compound & symmetry & theory & remark & energy of mixing from BaFCl and SrFCl in the P4/nmm structure [meV/atom] \\
\hline
Ba3Cl4F4Sr & No. 107 & r²SCAN+rVV10 & doubtful: it includes the strain energy of another functional's geometry & 9.750 \\